Computed values

bare TiN(100) surface, reaction InMe3 → InMe2* + Me* (InMe3 = trimethylindium) at a full inhibitor layer of aniline (bound by aniline → C6H6N* + ½ H2; 4.5 per nm²), less one molecule per cell,, 1.78 nm² supercell by optB88-vdW//r2SCAN+rVV10 (remark: not checked against measurements) → reaction energy to the adsorbed products, relative to the separated reactants -0.25 eV
bare copper(100), reaction Ru(tmm)(CO)3 → Ru(tmm)(CO)2* + CO* (Ru(tmm)(CO)3 = tricarbonyl(trimethylenemethane)ruthenium) at a full inhibitor layer of aniline (bound by aniline → C6H6N* + ½ H2; 3.9 per nm²), 1.01 nm² supercell by r2SCAN+rVV10 (remark: not checked against measurements; a surface atom is drawn up, over an unknown barrier) → reaction energy to the adsorbed products, relative to the separated reactants 1.92 eV
low-cristobalite SiO2(101) carrying 4.9 surface-bound NH2 species per nm², reaction N-H* + HfCp(NMe2)3 → N-Hf(C5H5)(NMe2)2* + HNMe2 (HfCp(NMe2)3 = (cyclopentadienyl)tris(dimethylamido)hafnium), 1.63 nm² supercell by ωB97M-V//r2SCAN+rVV10 (remark: not checked against measurements; the slab has a lower form; the surface is metastable, as it has a lower form) → reaction energy to the adsorbed products, relative to the separated reactants -1.07 eV, overall energy change of reaction from isolated reactants to isolated products -0.73 eV, energy of the separated products relative to the separated reactants, with surface annealing -0.84 eV, ΔE_des (gaseous product) 0.34 eV
amorphous HfO2 with 6.7 F per nm², reaction MoCl5 → MoCl4* + Cl*, 1.19 nm² cell by rev-vdW-DF2//r2SCAN+rVV10 (remark: not checked against measurements; one patch of a glass that a learned potential made; the slab has a lower form) → energy of the adsorbed products relative to the separated reactants, with surface annealing -1.72 eV
bare W(110), reaction C11H26NSi* + H2O → C11H27NSi + OH* at a full inhibitor layer of (dimethylamino)dimethyl(octyl)silane (bound by SiMe2(nOct)(NMe2) → SiC11H26N* + CH3*; 1.3 per nm²), 1.48 nm² cell by optB88-vdW//r2SCAN+rVV10 (remark: r2SCAN+rVV10 missed its lab check on layers' densities and losses) → overall energy change of reaction from isolated reactants to isolated products 1.62 eV, energy of the separated products relative to the separated reactants, with surface annealing 1.55 eV
bare Ru(10-10), reaction Hf(NMe2)4 → C8H23HfN4* + H* (by C-H scission; Hf(NMe2)4 = tetrakis(dimethylamido)hafnium), 0.92 nm² cell by r2SCAN+rVV10 (remark: not checked against measurements; its electronic state is in doubt; r2SCAN+rVV10's magnetism here may be an artefact) → reaction energy to the adsorbed products, relative to the separated reactants -5.08 eV
bare Mo(110), reaction Mo(CO)6 → Mo(CO)6* (between the inhibitors) at a full inhibitor layer of iodoethane (bound by EtI → C2H5* + I*; 2.6 per nm²), less one molecule per cell,, 1.54 nm² cell by r2SCAN+rVV10 (remark: not checked against measurements; the inhibitors move aside, over an unknown barrier) → reaction energy to the adsorbed products, relative to the separated reactants -4.23 eV
Si0.5Ge0.5(100)-(2×1), with one H on each dimer atom, reaction Si-H* + Ru(dmbd)(CO)3 → Si-Ru(CO)3(dmbd·H)* (Ru(dmbd)(CO)3 = tricarbonyl(2,3-dimethylbutadiene)ruthenium), 1.22 nm² cell by optB88-vdW//r2SCAN+rVV10 (remark: not checked against measurements; one random arrangement of the alloy) → reaction energy to the adsorbed products, relative to the separated reactants -0.45 eV
amorphous Al2O3 with 7.2 OH per nm², carrying the product of O-H* + Mo(PhEt)2 → O-Mo(PhEt)(PhEt·H)*, reaction Mo(PhEt)(PhEt·H)* + H2 → Mo(PhEt·H)(H2)* + PhEt, 2.22 nm² cell by rev-vdW-DF2//r2SCAN+rVV10 (remark: not checked against measurements; one patch of a glass that a learned potential made; the slab has a lower form) → overall energy change of reaction from isolated reactants to isolated products 2.11 eV
OH/NH-covered β-Si3N4(0001), with 6.0 OH nm⁻² and 6.0 NH nm⁻², reaction N-H* + Ru(C6H6)(chd) → N-Ru(chd)(C6H6·H)* (Ru(C6H6)(chd) = (benzene)(1,3-cyclohexadiene)ruthenium), 1.50 nm² supercell by rev-vdW-DF2//r2SCAN+rVV10 (remark: not checked against measurements; other bonds change too; the path runs on past a lower product; the slab has a lower form) → reaction energy to the adsorbed products, relative to the separated reactants 2.57 eV